ZrSe2I2 in C2/m by r2SCAN+D3(BJ) → d_min(Zr–first shell) 2.735 Å, largest Zr–ligand distance in the first coordination shell 3.057 Å
Rb2ZrClI3Br2 in Cm by r²SCAN → d_min(Zr–first shell) 2.453 Å, largest Zr–ligand distance in the first coordination shell 2.900 Å
zirconium trisulfide (ZrS3) in P21/m by r2SCAN+D3(BJ) → d_min(Zr–first shell) 2.605 Å, largest Zr–ligand distance in the first coordination shell 2.722 Å
LaZrCo2Si2 in P-3m1, -3% biaxial strain in the (0001) plane by r²SCAN (remark: doubtful: two programs disagree under PBEsol) → d_min(Zr–first shell) 2.639 Å